Calculated properties

| Formula | Symmetry | System | Functional | Remark | Result |
|---|---|---|---|---|---|
| Mo₃Si | Pm3̄n | structure type Cr₃Si, shear plane (001), shear direction [010], other σ_ij = 0 | DFT-PBEsol | - | true stress in shear at 21% strain 20.3 GPa; true stress in shear at 24.5% strain 21.8 GPa; true stress in shear at 28% strain 23.0 GPa |
| α-quartz SiO2(0001) with 9.7 geminal silanols per nm² | - | B atom (bonded to 3 H, and to O of the surface) of intact adsorbed BH3, coverage 0.70 per nm² | HSE06 ΔSCF on r2SCAN+rVV10 geometries | not checked against measurements | shift in B 1s core ionisation energy relative to boron attached to 3 H in BH₃ gas -3.17 eV |
| α-Al₂O₃ | - | Niᵢ, M_tot = 1 μ_B at q = -1, M_tot = 0 μ_B at q = -2 | DFT-r2SCAN | one charge is never the lowest (negative U); from an extrapolated curve; such values missed their lab check | relaxation energy in charge state -2, from the equilibrium geometry of charge state -1 1.89 eV |
| near-interface interstitial H atom in the Al₂SiO₅-on-GaN(0001) stack | - | 2.8 Å on the Al₂SiO₅ side of interface 2 (N-face GaN(0001̄)/a-Al₂SiO₅), bonded to 1 O at charge +1 and 1 Al at charge -1, E_F = VBM(GaN), reservoir: H₂ molecules | HISS | one site in one model; not checked against measurements | formation energy (q = 0) 2.34 eV |
| InGaZnO4 | P2/m | N on O's site next to a vacancy of In, Ga and Zn ordered in rows, charge -1, spin 1/2, on the In site with 6 O at a mean 2.19 Å and the O site with 1 Ga and 3 In at a mean 2.15 Å, about C1 symmetry, nucleus: O with 1 N at 1.35 Å, 1 Zn at 2.10 Å and 1 In at 2.31 Å, part of the defect, 1.35 Å from the atom with the most spin | DFT-HSE06 | this charge is never the stable one | site-projected net spin of p character (PAW sphere) 0.204 electrons |
| wurtzite Al0.75Sc0.25N with Zn on 4.17% of the cation sites and Zr on 4.17% of the cation sites | - | stress-free, one quasi-random Al32Sc12Zr2Zn2N48 cell, uniform polarization reversal through the layered hexagonal structure | DFT-r2SCAN | not checked against measurements | activation barrier for ferroelectric switching 110.3 meV per formula unit; energy of the polarization-reversed state with respect to the starting state, for a fixed dopant arrangement 10.8 meV per formula unit; switched charge density along c divided by two (P_s) 113.4 μC/cm2 |
| adsorbed Mn cluster of size n = 3 on an isolated MoS₂ monolayer with a 1/16 fraction of S vacancies in its top S plane | - | most stable cluster geometry obtained, surface reaction not included | rev-vdW-DF2 | the same calculation in r2SCAN+rVV10 missed its lab check; rests on an intact structure that is metastable against reacting with the surface; the flat form isn't level | binding energy per atom relative to free atoms (positive = bound) 2.50 eV |
| one He atom on free-standing graphene with a four-atom hole (one C and its three neighbours) | - | - | transition-state theory on HSE06-D3(BJ) on r2SCAN+rVV10 geometries | not checked against measurements; rough, by a factor of ten or more; no tunnelling | base-10 logarithm of the membrane-crossing rate per opening in s⁻¹ from the gas phase at 1 bar and 25 °C -4.6; base-10 logarithm of the membrane-crossing rate per opening in s⁻¹ from the gas phase at 1 bar and 400 °C 1.8 |